Calculated properties

[r2SCAN on HSE06 geometries] GaN, Mn dopant on a Ga site complexed with the N self-interstitial, charge 0, spin 5/2, about C1 symmetry, nucleus: Ga with 4 N at 1.91 to 1.98 Å, 3.36 Å from the atom with the most spin (remark: a state with opposed spins is lower; not HSE06's ground state; the isotropic part lacks core polarization; in a test radical the isotropic part was over 25% off the all-electron value): isotropic hyperfine parameter a(⁶⁹Ga) = 34.9 MHz, ⁶⁹Ga anisotropic hyperfine parameter b (A∥ = a + 2b) = 4.22 MHz